Calculations on Si–Si bond scission in SiH₃-SiH₃ (Si cluster model) by aqueous HF₂⁻ (4 further explicit waters, etchant at 1 mol/L, associative path) with ωB97M-V/SMD//B3LYP-D4 (remark: this method missed its lab check; no saddle was found, so a constrained structure stands in for it) yield an E_elec of the Si–Si cleavage transition state TS2 relative to the sum of the isolated reactant energies of 51.6 kJ/mol.

Calculations on the gas-phase formation of SiHBrCl₂ and BBr₂Cl from SiHCl₃ and BBr₃ via ligand exchange with transition-state theory with Eckart tunneling on r2SCAN-D4//ωB97X-D3(BJ) (remark: not checked against measurements) yield a log10 rate constant (cm3 molecule-1 s-1, 100 °C, high-P limit) of -32.2, a log10 rate constant (cm3 molecule-1 s-1, 200 °C, high-P limit) of -28.6, a log10 rate constant (cm3 molecule-1 s-1, 300 °C, high-P limit) of -26.2 and a log10 rate constant (cm3 molecule-1 s-1, 400 °C, high-P limit) of -24.5.

Calculations on the reaction Rh(MeCp)(chd)* → Rh(MeCp)* + chd* on Rh(111) precovered with 10.2 H per nm² (1.57 nm² cell, chd: 1,3-cyclohexadiene) with RPBE//rev-vdW-DF2 (remark: the saddle is mainly another motion than the bond's breaking; the reactant is unbound in this method, so this means little) yield an Ea from the adsorbed reactant of 1.54 eV.

Calculations on W on the Hf site neighboring a vacant Hf site in monoclinic hafnium oxide (space group P2₁/c) (net spin 1 μB at charge +1 and 0 μB at charge 0, in a metastable form at charge 0) with DFT-r2SCAN (remark: one charge is never the lowest (negative U); the host also self-traps holes; from an extrapolated curve; such barriers missed their lab check, and real ones can be far lower) yield an Eb,p (classical, CC diagram, q = 0 before capture) of 0.01 eV and a Marcus barrier for hole capture in charge state 0 of 0.02 eV.

With DD-r2SCAN, we obtain for N on C's site next to a vacancy of Si in 4H-SiC (space group P63mc) (on the hexagonal site of C and the quasi-cubic site of Si, net spin 1 μB at charge -2 and 0 μB at charge -3) a (-2/-3) CTL above the VBM of 2.87 eV and a (-2/-3) CTL below the CBM of 0.63 eV.

Calculations on an O atom (bonded to 1 In and 2 Zn; to 1 In and 3 Zn without the defect; 3.52 Å from the defect) at an O vacancy (charge +2; the missing O was bonded to 1 In and 3 Zn; nearest metals Zn at 2.2 Å, In at 2.3 Å, Zn at 2.3 Å, Zn at 2.5 Å and Zn at 3.3 Å) in amorphous indium zinc oxide with an atomic In:Zn ratio of 1:5 with HSE06 on r2SCAN geometries (remark: such values missed their lab check; a learned potential made the glass) yield a ¹⁷O quadrupole coupling C_Q (eQV_zz/h) of -5.90 MHz.

With r2SCAN+rVV10 on rescaled rev-vdW-DF2 geometries, we obtain for diffusion of O toward the bulk at the Al/Ni-terminated NiAl(110) surface (the most weakly bound atom of an adsorbed layer of 5.7 O atoms/nm² (4 per cell), with the others left on the surface, from its most stable site up to 2.15 Å deep to that 2.15 to 4.3 Å deep) (remark: not checked against measurements; not the effective barrier, as the route passes a lower minimum that would trap the atom) an energy of the saddle point relative to the starting site, without zero-point energy of 1.21 eV.

With r2SCAN on r2SCAN+rVV10 geometries, we obtain for a surface Zn atom (bonded to 3 O, and to O of the adsorbate; 1.2 Å below the adsorbate-free surface's top heavy atom; one of 2 alike) beside reacted acetic acid (split into C2H3O2 (on Zn) and H (on F)) on fluorinated wurtzite ZnO(0001), with 5.6 bridging F per nm² (coverage 0.92 per nm²) (remark: the slab has an unscreened polarization field; other products may be lower) a ground-state Bader charge of Zn of 1.35 e and a Zn Bader charge (core-hole state, incl. hole charge) of 1.94 e.

With r2SCAN ΔSCF on r2SCAN+rVV10 geometries, we obtain for a C atom (bonded to 3 H and C) of intact adsorbed EtSH on clean β-Si₃N₄(10-10) slab (coverage 0.76 per nm²) (remark: its lab check passed, but had no case like this) a C 1s BE (vs. E_vac of the adsorbate-free surface, one-point calibration to experiment) of 291.13 eV.

Calculations on an O atom (bonded to 4 In; 3.50 Å from the defect) (the higher in coupling of 2 such) at an O vacancy (charge +2; the missing O was bonded to 3 In; nearest metals In at 2.2 Å, In at 2.3 Å, In at 2.4 Å, In at 3.1 Å and In at 3.2 Å) in In₂O₃ in the amorphous phase with DFT-r2SCAN (remark: such values missed their lab check; a learned potential made the glass; the sign means little, as η is near 1) yield a ¹⁷O quadrupole coupling C_Q (eQV_zz/h) of -1.83 MHz and an asymmetry parameter η of the electric field gradient tensor of 0.97.

With r2SCAN+rVV10, we obtain for B3-type Al₀.₆₇Sc₀.₃₃N with cation-site occupancies of 8.33% Mg and 8.33% Si (stress-free, one quasi-random Al24Sc16Si4Mg4N48 cell) (remark: not checked against measurements) a total energy difference with respect to the wurtzite phase of 88.5 meV per formula unit.

With DFT-r2SCAN, we obtain for Bi on S's site in zinc-blende CdS (space group F-43m) a net atomic charge of Bi from Bader analysis, defect charge state +5 of 1.25 e, a net atomic charge of Bi from Bader analysis, defect charge state +3 of 0.58 e, a net atomic charge of Bi from Bader analysis, defect charge state +1 of -0.10 e, a net atomic charge of Bi from Bader analysis, defect charge state 0 of -0.33 e and a net atomic charge of Bi from Bader analysis, defect charge state -1 of -0.53 e.

Calculations on a Zn atom (bonded to 5 O; 3.81 Å from the defect) at an O vacancy holding two H (charge +2; as one H on metal and a hydroxyl; the missing O was bonded to 3 Ga and 1 Zn; nearest metals Ga at 1.8 Å, Ga at 2.0 Å, Ga at 2.4 Å, Zn at 2.7 Å and Ga at 3.5 Å) in amorphous InGaZnO_x (In/Ga/Zn molar ratio 1/4/1) with DFT-r2SCAN (remark: not checked against measurements; a learned potential made the glass; without the cell's charged background, about 0.2 eV higher per unit of positive charge; with the core hole its sign may differ) yield an initial-state Zn 1s core-level binding energy shift relative to the Zn average in the defect-free film of -0.15 eV and a change in the atom's initial-state Zn 1s binding energy on introducing the defect of -0.14 eV.

Calculations on the recoil ejection of TiCl from the surface of TiN(100), initially bare, with N swapped for 3 Cl at 2.8 nm⁻² (kick along the outward normal to the group TiCl as a whole with ligands that it shared with its neighbours, which has 1 Ti-N, 3 Ti-Cl and 1 Cl-Ti bonds to the surface and whose Ti lies 0.48 Å below the highest atom, 0.71 nm² cell at 0 K) with DFT-r2SCAN (remark: not checked against measurements) yield an energy cost of removing a neutral TiCl group with both fragment and surface held rigid of 7.78 eV.

Calculations on an O atom (bonded to 2 Ga and 2 Zn; 3.05 Å from the defect) at an O vacancy (charge 0; the missing O was bonded to 1 Ga and 2 Zn; nearest metals Ga at 1.5 Å, Zn at 1.5 Å, Zn at 2.1 Å, Ga at 3.2 Å and Zn at 3.4 Å) in amorphous Ga-Zn oxide (Ga:Zn = 1:2) with LAK on r2SCAN geometries (remark: such values missed their lab check; a learned potential made the glass; the sign means little, as η is near 1) yield a ¹⁷O quadrupole coupling C_Q (eQV_zz/h) of -4.20 MHz.

With HISS, we obtain for the V_N + 2H defect close to the Al₂O₃/Al₀.₂₅Ga₀.₇₅N(0001) interface (1.5 Å into the Al0.25Ga0.75N from interface 1, the Ga face, (0001), of Al0.25Ga0.75N against Al2O3) (remark: one site in one model; the same calculation in HSE06 missed its lab check) a trap energy ET − EV for the +1/-1 transition, with respect to the Al₀.₂₅Ga₀.₇₅N valence band of 3.56 eV.

With HSE06 on r2SCAN geometries, we obtain for GaP (F-43m) with Se on 6.25% of the P sites (1.5×10²¹ cm⁻³) (periodic array of neutral dopants, at the undoped r2SCAN lattice, no spin-orbit coupling) (remark: this method missed its lab check) a m*_opt (undoped host, rigid bands, same electron concentration) of 0.411 m_e and an unscreened ħω_p (undoped host, rigid bands, same electron concentration) of 2.28 eV.

With HSE06 on r2SCAN geometries, we obtain for an O atom (bonded to 3 Ga; to 4 Ga without the defect; 3.02 Å from the defect) at an O vacancy (charge 0; the missing O was bonded to 3 Ga and 1 Zn; nearest metals Ga at 1.4 Å, Ga at 1.8 Å, Zn at 2.6 Å, Ga at 2.8 Å and Ga at 3.5 Å) in amorphous gallium zinc oxide with an atomic Ga:Zn ratio of 5:1 (remark: such values missed their lab check; a learned potential made the glass; includes a lasting rearrangement of the glass) a ¹⁷O quadrupole coupling C_Q (eQV_zz/h) of 5.91 MHz.

Calculations on a random distribution of Cl on the Si sublattice of titanium disilicide (space group Fddd) (11.9 per 100 lattice sites, or 18% of the Si sites) with DFT-PBEsol yield an rms displacement u_rms of atoms from their lattice sites of 0.21 Å and a largest principal strain against the perfect crystal at equal volume, in any cell, uncertain by up to 2 points of 2.0 %.

With PBE0-D3(BJ)//ωB97X-D3(BJ), we obtain for heterolytic Sc–tBu cleavage of gas-phase Sc(tBu)Cl₂ by electron impact, yielding ScCl₂⁻ and the tert-butyl cation with the electron scattered (remark: not checked against measurements) a 0 K thermochemical threshold energy of 7.86 eV.

With RPBE ΔSCF on r2SCAN+rVV10 geometries, we obtain for a C atom (in C3H8N; bonded to 3 H and C) of reacted Zr(NEtMe)4 (split into C9H24N3Zr (on Mo and O) and C3H8N (on Mo)) on Mo(110), with half a layer of O in threefold hollows (2×1) (coverage 0.55 per nm²) (remark: not checked against measurements; other products may be lower) a core-level C 1s binding-energy shift (relative to C bonded to 3 H and C in gaseous Zr(NEtMe)4, after adding the adsorbate-free surface's work function) of -0.39 eV.

Calculations on RuO2 (space group P42/mnm) (rutile-type structure, in shear on (110) along [001], other stresses relaxed) with DFT-r2SCAN (remark: not checked against measurements; run without spin, though a magnetic state lies lower at the highest stress; approximate; only a few wavevectors were tested) yield a critical true stress σc (phonon instability occurs first) of 27.4 GPa and an engineering shear strain γ at first instability of 24.7 %.

With DFT-HSE06, we obtain for Mn on the B site in zinc blende boron nitride (charge 0, spin 2, about D2d symmetry, nucleus: N with 4 B at 1.56 to 1.58 Å, 3.01 Å from the atom with the most spin, mean of 12 alike) (remark: the ground state is unsure) a principal component of A(¹⁴N) with the smallest absolute value of -0.01 MHz, a ¹⁴N HFC principal value Aii (second largest in magnitude) of -0.08 MHz, a ¹⁴N HFC tensor principal value of greatest magnitude of 0.60 MHz and a part of the ¹⁴N hyperfine constant a_iso due to core-electron spin polarization of -0.03 MHz.

With r2SCAN+rVV10, we obtain for the etch step (*Ge)2(*GeH)Si(OH) + HF(g) → (*Ge)2SiF(OH) + *GeH2 (HF breaking the Si-Ge dimer bond) on OH/H-terminated Si₀.₅Ge₀.₅(100) (OH on Si and H on Ge in each dimer, alternating sides of the row) (at the Si that starts bonded to O at 1.66, Ge at 2.39, Ge at 2.39 and Ge at 2.46 Å, whose 2.46 Å bond breaks, 1.22 nm² cell) (remark: this method missed its lab check on barriers; one random arrangement of the alloy) an Ea (from the adsorbed state) of 1.61 eV, an E(TS) − E(separated reactants) of 0.95 eV and an Ea,rev of 2.41 eV.

With r2SCAN+rVV10, we obtain for originally adsorbate-free Si(100) with buckled dimer rows in p(2×2) order, with 13.5 N nm⁻² added by adsorption (1.18 nm² cell) (remark: a rebuilt layer, which a real surface needn't reach) a no. of broken back bonds (whole cell) of 22.

Calculations on gaseous Y(NMe2)2(OH) (name: bis(dimethylamido)(hydroxo)yttrium) with G0W0@ωB97X-D3(BJ)//ωB97X-D3(BJ) (remark: not checked against measurements) yield an ionisation energy of occupied level 7, counted from the highest, degenerate levels grouped of 13.4 eV, an ionisation energy of occupied level 8, counted from the highest, degenerate levels grouped of 14.6 eV, an ionisation energy of occupied level 9, counted from the highest, degenerate levels grouped of 15.0 eV, an ionisation energy of occupied level 10, counted from the highest, degenerate levels grouped of 15.0 eV, an ionisation energy of occupied level 11, counted from the highest, degenerate levels grouped of 15.2 eV and an ionisation energy of occupied level 12, counted from the highest, degenerate levels grouped of 15.6 eV.

With PBE0-D3(BJ) on r2SCAN+rVV10 geometries, we obtain for one Ar atom in amorphous H₁₂Si₁₀₈ (a-Si:H, 10 at.% H) (at one cell's bottleneck, in a ring of 11 Si atoms, centred 2.18 Å from the nearest atom of the undisturbed glass, closest contact Ar to Si 2.61 Å) (remark: not checked against measurements; a learned potential made the glass) an activation energy for permeation, from the gas phase to the top of the easiest path through the glass of 5.10 eV and an activation energy for diffusion, from the most stable site to the top of the easiest path through the glass of 5.05 eV.

Calculations on a Zn atom (with a share of the trapped electrons; neighbours O at 1.95, 2.03 and 2.05 Å; nearest metal Ga at 2.41 Å; 2.92 Å from the defect) at an O vacancy holding one H (charge -1; as H on metal; the missing O was bonded to 2 Ga and 2 Zn; nearest metals Zn at 1.3 Å, Ga at 1.9 Å, Ga at 2.4 Å, Zn at 2.5 Å and Zn at 2.9 Å) in amorphous InGaZnO_x (In/Ga/Zn molar ratio 1/1/4) with DFT-r2SCAN (remark: such values missed their lab check; a learned potential made the glass; metals trap two of the electrons, and in HSE06 such forms are almost never as stable as charge +1) yield a ⁶⁷Zn quadrupolar coupling constant C_Q of 25.4 MHz and an asymmetry parameter η of the electric field gradient tensor of 0.32.

With LAK ΔSCF on r2SCAN geometries, we obtain for an O atom (neighbours Ga at 1.80 Å (which has 4 O), In at 2.04 Å (5 O), In at 2.32 Å (6 O); 3.34 Å from the defect) at an O vacancy holding one H (charge -1; as H on metal; the missing O was bonded to 2 In and 2 Zn; nearest metals Zn at 1.7 Å, In at 2.2 Å, Zn at 2.3 Å, In at 2.6 Å and Zn at 3.7 Å) in amorphous InGaZnO_x (In/Ga/Zn molar ratio 3/1/1) (remark: not checked against measurements; a learned potential made the glass; it may ionize in a larger cell; metals trap two of the electrons, and in HSE06 such forms are almost never as stable as charge +1; without the cell's charged background, about 0.2 eV higher per unit of positive charge) a XPS chemical shift ΔEb of the O 1s level relative to its mean in the defect-free film of -0.13 eV.

With DFT-HSE06, we obtain for Nb on the Al site in YAG (YAG) (space group Ia-3d) (on the 16a site with 6 O neighbours at a mean 1.92 Å) a no-phonon line energy for hole trapping by the defect in charge state +1 of 3.75 eV, a Franck–Condon shift for hole capture at charge +1 of 1.16 eV, a ⟨ħω⟩ (h⁺ capture, initial q = +1) of 85 meV, a lower bound on the Huang–Rhys factor S for hole capture in charge state +1 of 13.7, a classical activation barrier to radiationless hole capture at a centre of charge +1 of 1.45 eV and a PL band maximum ħω_max for radiative capture of a VBM hole in charge state +1 of 2.59 eV.

Calculations on the NbOI₂-type monolayer NbOFCl oriented with F above and Cl below (relaxed from a polar start) with PBEsol with spin-orbit coupling (remark: not checked against measurements; another form is lower than the polar one) yield a valence band maximum relative to the vacuum above (at 0.85 of the way from X to S) of -6.340 eV and an Y-valley conduction band edge Ec relative to the vacuum level on the upper side of -5.934 eV.

Calculations on a free-standing ZrO₂ slab (parent phase: monoclinic P21/c, orientation: (-111), cation layers: 6) (bare, doped with 1 Mg for Zr and 1 O vacancy per 44 Å² cell, dopants in the outermost cation layer) with r2SCAN+rVV10 (remark: not checked against measurements) yield an E_sol, Mg from rock-salt MgO, monoclinic ZrO₂ given off of 0.391 eV per Mg and a vacuum-level step change ΔΔE_vac (doped minus undoped, dopant side minus opposite side) of -0.24 eV.